FeIr2Rh in Pmm2, No. 25 | MACE-MPA-0 (machine-learned potential) (remark: not the ground state) | lowest optical phonon at the zone centre (negative if imaginary) 117.4 cm⁻¹
Au4Cu3 in I4/mmm, No. 139 | EAM (force field) (remark: doubtful: it relaxed to a cell whose proportions differ from the given one's by over 8%) | lowest optical phonon at the zone centre (negative if imaginary) 46.28 cm⁻¹
ZrCr6Ge6 in P6/mmm, No. 191 | PET-OMat-S (machine-learned potential) | lowest optical phonon at the zone centre (negative if imaginary) 103.2 cm⁻¹
TiNb2B2 in P4/mbm, No. 127 | MACE-MPA-0 (machine-learned potential) | lowest optical phonon at the zone centre (negative if imaginary) 162.8 cm⁻¹
V2Mo2Al3 in R-3m, No. 166 | PBEsol | lowest optical phonon at the zone centre (negative if imaginary) 139.5 cm⁻¹
CaNi4Si2 in I4/mcm, No. 140 | PBEsol | lowest optical phonon at the zone centre (negative if imaginary) -25.92 cm⁻¹
Ti2AgCu3 in P3m1, No. 156 | PBEsol | lowest optical phonon at the zone centre (negative if imaginary) 51.55 cm⁻¹
Na2ScO6I in R-3, No. 148 | MACE-MPA-0 (machine-learned potential) | lowest optical phonon at the zone centre (negative if imaginary) 56.28 cm⁻¹